Simulation summary

Task: estimate the r²SCAN result for W2CrIr9 [P4/mmm].
Answer: magnetization M 0.22 Bohr magnetons per atom

Task: estimate the r²SCAN result for Ag3SbCl2F6 [C2/m].
Answer: E_above_hull 11 meV atom⁻¹, cohesion energy 3.27 eV per atom, crystal density 4.76 g/cm3 and formation energy with SOC -1.680 eV per atom

Q: What does r²SCAN+U give for RuCoLaSrO6 [Pc, monoclinic]?
A: The E_above_hull is 0.0 meV atom⁻¹ and the crystal density is 6.49 g/cm3.

Task: estimate the r²SCAN result for In2Mg5 [Ibam, orthorhombic].
Answer: ε′(633 nm) -29 and imaginary part of the relative permittivity at 633 nm 32

Task: estimate the r²SCAN result for the 119Sn Mössbauer spectrum of Sn6PdSr2 [Amm2, orthorhombic].
Answer: average isomer shift relative to CaSnO3 or SnO2 2.16 mm/s

Q: What does HSE give for TcNa2Cl2F4 [C2/m, monoclinic]?
A: The calculated min. direct gap is 3.82 eV.

Q: What does r²SCAN give for Ag5RuY6 [Cmmm, orthorhombic]?
A: The B0 is 77 GPa.

Task: estimate the r²SCAN result for Al5Co2Zr [I4/mmm, tetragonal].
Answer: ε′(633 nm) 5.3 and imaginary part of the relative permittivity at 633 nm 18